[PET-OMAD-S (machine-learned potential)] D019 Ti3Sn in P63/mmc, +2% biaxial strain in the (0001) plane: volume = 17.8 Å³ per atom
[PBEsol+DMFT] Fe7Co in Pmmm: largest lasting moment of a d shell in the paramagnet = 2.161 μB, largest instantaneous moment of a d shell = 2.543 μB